{"compound": "aqueous-phase ligand exchange [Cu(H2O)4]⁺ + HS⁻ → [Cu(HS)(H2O)] + 3 H2O", "system": "ligand, in any protonation state: sulfide", "method": "PBE0-D3(BJ)/SMD//B3LYP-D4 with 12 explicit outer waters", "remark": "the same calculation in ωB97M-V/SMD missed its lab check; the method's mean absolute error on like measurements is 2.2 log units", "log K for binding at 25 °C": 11.7}
{"compound": "aqueous-phase ligand exchange [Zn(H2O)6]²⁺ + H3SiO4⁻ → [Zn(H3SiO4)(H2O)5]⁺ + H2O", "system": "ligand, in any protonation state: silicate", "method": "r2SCAN-D4/SMD//B3LYP-D4 with 12 explicit outer waters", "remark": "the same calculation in ωB97M-V/SMD missed its lab check; the method's mean absolute error on like measurements is 1.9 log units", "log K for binding at 25 °C": 3.1}
{"compound": "reaction [Sn(H2O)5]²⁺ + SO4²⁻ ⇌ [Sn(SO4)(H2O)3] + 2 H2O in aqueous solution", "system": "ligand, in any protonation state: sulfate", "method": "ωB97M-V/SMD//B3LYP-D4 with 12 explicit outer waters", "remark": "this method missed its lab check; the method's mean absolute error on like measurements is 1.8 log units", "log K for binding at 25 °C": 1.4, "standard free energy of reaction (ΔG°_r, 25 °C) [kJ/mol]": -8.0}
{"compound": "displacement of 4 H2O from aqueous [Zn(C6H4O2)(H2O)4] by C6H4O2²⁻ to form [Zn(C6H4O2)2]²⁻", "system": "ligand, in any protonation state: catecholate", "method": "LC-ωPBE-D3(BJ)/SMD//B3LYP-D4 with no outer waters", "remark": "the same calculation in ωB97M-V/SMD missed its lab check; the method's mean absolute error on like measurements is 8.8 log units", "log K for binding at 25 °C": 26.3}
{"compound": "aqueous-phase ligand exchange [Pd(H2O)4]²⁺ + C3H3N2⁻ → [Pd(C3H4N2)(OH)(H2O)2]⁺ + H2O", "system": "ligand, in any protonation state: imidazole", "method": "DLPNO-CCSD(T)/CBS//B3LYP-D4 plus ωB97M-V/SMD solvation with no outer waters", "remark": "the same calculation in ωB97M-V/SMD missed its lab check; the method's mean absolute error on like measurements is 9.5 log units", "log K for binding at 25 °C": 33.0}
{"compound": "the aqueous equilibrium [Cu(H2O)6]²⁺ + C7H4O3²⁻ ⇌ [Cu(C7H4O3)(H2O)4] + 2 H2O", "system": "ligand, in any protonation state: salicylate", "method": "ωB97M-V/SMD//B3LYP-D4 with 12 explicit outer waters", "remark": "this method missed its lab check; the method's mean absolute error on like measurements is 1.8 log units", "log K for binding at 25 °C": 13.8, "standard free energy of reaction (ΔG°_r, 25 °C) [kJ/mol]": -79.0}
{"compound": "complex formation equilibrium NH3 + [Ni(H2O)6]²⁺ ⇌ [Ni(NH3)(H2O)5]²⁺ + H2O in aqueous medium", "method": "r2SCAN-D4/SMD//B3LYP-D4 with 12 explicit outer waters", "remark": "the same calculation in ωB97M-V/SMD missed its lab check; the method's mean absolute error on like measurements is 1.9 log units", "log K for binding at 25 °C": 5.3}
{"compound": "aqueous-phase ligand exchange [Y(HO2)(H2O)6]²⁺ + HO2⁻ → [Y(HO2)2(H2O)5]⁺ + H2O", "system": "ligand, in any protonation state: peroxide", "method": "r2SCAN-D4/SMD//B3LYP-D4 with 12 explicit outer waters", "remark": "the same calculation in ωB97M-V/SMD missed its lab check; the method's mean absolute error on like measurements is 1.9 log units", "log K for binding at 25 °C": 4.0}
{"compound": "the aqueous equilibrium [Zn(H2O)6]²⁺ + C6H4O2²⁻ ⇌ [Zn(C6H4O2)(H2O)4] + 2 H2O", "system": "ligand, in any protonation state: catecholate", "method": "DLPNO-CCSD(T)/CBS//B3LYP-D4 plus ωB97M-V/SMD solvation with no outer waters", "remark": "the same calculation in ωB97M-V/SMD missed its lab check; the method's mean absolute error on like measurements is 9.5 log units", "log K for binding at 25 °C": 24.8}
{"compound": "the aqueous equilibrium [PtCl(H2O)3]⁺ + Cl⁻ ⇌ [PtCl2(H2O)2] + H2O", "method": "PBE0-D3(BJ)/SMD//B3LYP-D4 with 12 explicit outer waters", "remark": "the same calculation in ωB97M-V/SMD missed its lab check; the method's mean absolute error on like measurements is 2.2 log units", "log K for binding at 25 °C": 3.2}
{"compound": "conversion of aqueous [Sn(H2O)5]²⁺ to [Sn(C2H4NO2)(H2O)2]⁺ with uptake of one C2H4NO2⁻ and loss of 3 H2O", "system": "ligand, in any protonation state: glycinate", "method": "PBE0-D3(BJ)/SMD//B3LYP-D4 with no outer waters", "remark": "the same calculation in ωB97M-V/SMD missed its lab check; the method's mean absolute error on like measurements is 8.8 log units", "log K for binding at 25 °C": 18.3}
{"compound": "conversion of aqueous [Pb(H2O)6]²⁺ to [Pb(CH2N5)(H2O)4]⁺ with uptake of one CH2N5⁻ and loss of 2 H2O", "system": "ligand, in any protonation state: 5-aminotetrazolate", "method": "r2SCAN-D4/SMD//B3LYP-D4 with no outer waters", "remark": "the same calculation in ωB97M-V/SMD missed its lab check; the method's mean absolute error on like measurements is 8.8 log units", "log K for binding at 25 °C": 6.3}
{"compound": "ligand-exchange equilibrium [Bi(H2O)8]³⁺ + C2H2N3⁻ ⇄ [Bi(C2H3N3)(OH)(H2O)4]²⁺ + 3 H2O in aqueous medium", "system": "ligand, in any protonation state: 1,2,4-triazole", "method": "r2SCAN-D4/SMD//B3LYP-D4 with no outer waters", "remark": "the same calculation in ωB97M-V/SMD missed its lab check; the method's mean absolute error on like measurements is 8.8 log units", "log K for binding at 25 °C": 15.7}
{"compound": "the aqueous equilibrium [Mg(H2O)6]²⁺ + C2O4²⁻ ⇌ [Mg(C2O4)(H2O)4] + 2 H2O", "system": "ligand, in any protonation state: oxalate", "method": "r2SCAN-D4/SMD//B3LYP-D4 with no outer waters", "remark": "the same calculation in ωB97M-V/SMD missed its lab check; the method's mean absolute error on like measurements is 8.8 log units", "log K for binding at 25 °C": 11.8}
{"compound": "formation of [Fe(CN)4(H2O)2]⁻ from [Fe(CN)3(H2O)3] and CN⁻ in aqueous solution with release of H2O", "system": "ligand, in any protonation state: cyanide", "method": "ωB97M-V/SMD//B3LYP-D4 with no outer waters", "remark": "this method missed its lab check; the method's mean absolute error on like measurements is 8.1 log units", "log K for binding at 25 °C": 13.9, "standard free energy of reaction (ΔG°_r, 25 °C) [kJ/mol]": -79.3}
{"compound": "aqueous-phase ligand exchange [Co(H2O)6]²⁺ + H2PO2⁻ → [Co(H2PO2)(H2O)5]⁺ + H2O", "system": "ligand, in any protonation state: hypophosphite", "method": "ωB97M-V/SMD//B3LYP-D4 with no outer waters", "remark": "this method missed its lab check; the method's mean absolute error on like measurements is 8.1 log units", "log K for binding at 25 °C": 6.3, "standard free energy of reaction (ΔG°_r, 25 °C) [kJ/mol]": -36.1}
{"compound": "the aqueous equilibrium [TiCl(H2O)5]²⁺ + Cl⁻ ⇌ [TiCl2(H2O)4]⁺ + H2O", "method": "r2SCAN-D4/SMD//B3LYP-D4 with no outer waters", "remark": "the same calculation in ωB97M-V/SMD missed its lab check; the method's mean absolute error on like measurements is 8.8 log units", "log K for binding at 25 °C": 7.9}
{"compound": "reaction of [In(H2O)6]³⁺ with H2NSO3⁻ in water to give [In(H2NSO3)(H2O)5]²⁺ and H2O", "system": "ligand, in any protonation state: sulfamate", "method": "r2SCAN-D4/SMD//B3LYP-D4 with no outer waters", "remark": "the same calculation in ωB97M-V/SMD missed its lab check; the method's mean absolute error on like measurements is 8.8 log units", "log K for binding at 25 °C": 4.5}
{"compound": "reaction [Hg(H2O)6]²⁺ + C3H2O4²⁻ ⇌ [Hg(C3H3O4)(OH)(H2O)2] + 3 H2O in aqueous solution", "system": "ligand, in any protonation state: malonate", "method": "DLPNO-CCSD(T)/CBS//B3LYP-D4 plus ωB97M-V/SMD solvation with no outer waters", "remark": "the same calculation in ωB97M-V/SMD missed its lab check; the method's mean absolute error on like measurements is 9.5 log units", "log K for binding at 25 °C": 23.1}
{"compound": "aqueous equilibrium [Fe(H2O)6]³⁺ + P2O7⁴⁻ ⇌ [Fe(HP2O7)(OH)(H2O)3]⁻ + 2 H2O", "system": "ligand, in any protonation state: pyrophosphate", "method": "ωB97M-V/SMD//B3LYP-D4 with 12 explicit outer waters", "remark": "this method missed its lab check; the method's mean absolute error on like measurements is 1.8 log units", "log K for binding at 25 °C": 15.8, "standard free energy of reaction (ΔG°_r, 25 °C) [kJ/mol]": -90.1}
{"compound": "aqueous equilibrium [Zn(H2O)6]²⁺ + P2O7⁴⁻ ⇌ [Zn(P2O7)(H2O)4]²⁻ + 2 H2O", "system": "ligand, in any protonation state: pyrophosphate", "method": "PBE0-D3(BJ)/SMD//B3LYP-D4 with no outer waters", "remark": "the same calculation in ωB97M-V/SMD missed its lab check; the method's mean absolute error on like measurements is 8.8 log units", "log K for binding at 25 °C": 28.5}
{"compound": "aqueous complexation reaction [Ti(H2O)6]³⁺ + Cl⁻ = [TiCl(H2O)5]²⁺ + H2O", "method": "r2SCAN-D4/SMD//B3LYP-D4 with no outer waters", "remark": "the same calculation in ωB97M-V/SMD missed its lab check; the method's mean absolute error on like measurements is 8.8 log units", "log K for binding at 25 °C": 12.7}
{"compound": "reaction of [Au(H2O)4]³⁺ with C2H2N3⁻ in water to give [Au(C2H3N3)(OH)(H2O)2]²⁺ and H2O", "system": "ligand, in any protonation state: 1,2,4-triazole", "method": "ωB97M-V/SMD//B3LYP-D4 with 12 explicit outer waters", "remark": "this method missed its lab check; the method's mean absolute error on like measurements is 1.8 log units", "log K for binding at 25 °C": 21.3, "standard free energy of reaction (ΔG°_r, 25 °C) [kJ/mol]": -121.6}
{"compound": "reaction of [Mo(H2O)6]³⁺ with H2PO4⁻ in water to give [Mo(H2PO4)(H2O)5]²⁺ and H2O", "system": "ligand, in any protonation state: phosphate", "method": "r2SCAN-D4/SMD//B3LYP-D4 with 12 explicit outer waters", "remark": "the same calculation in ωB97M-V/SMD missed its lab check; the method's mean absolute error on like measurements is 1.9 log units", "log K for binding at 25 °C": 2.8}